Calculated properties

[DFT (PBE)] CuPt-ordered GaAlAs2 (R3m), (11-20) surface, 6.1 Å film: ionization potential = 5.20 eV
[DFT (r2SCAN)] Al4P3Sb (P1, no. 1), Si_P (site 2 of 3), 1 in 12 (remark: doubtful): net spin moment of the cell = 0.333 μB, largest spin moment on one atom = 0.034 μB
[DFT (PBEsol)] Cu3LaNi2 (Cmmm, no. 65): volume = 14.5 Å³/atom
[DFT (PBE)] GeSiTi (F222, no. 22) (remark: doubtful: it includes the strain energy of another functional's geometry): formation energy = -0.45 eV/atom
[PBE+D3(BJ)] LaTe3 (Cmcm, no. 63), 2D slab, 1 layer: mean distance to the nearest neighbour = 3.172 Å, height between the outermost atoms = 9.455 Å, lattice constant a = 4.390 Å
[r2SCAN+D3(BJ)] S3Se5Sn4 (Pm, no. 6): calculated widest gap near the Fermi level = 1.085 eV, calculated gap between filled and empty levels = 1.085 eV
[DFT-LDA] GeMgO3 ilmenite, (0001) face, 13.9 Å film: ionization potential = 6.20 eV
[SCAN] In2N5Sc3 (C2/m, no. 12), neutral V_N (next to 1 In and 5 Sc), 30-atom cell: calculated widest gap near the Fermi level = 1.076 eV, calculated gap between filled and empty levels = 0.000 eV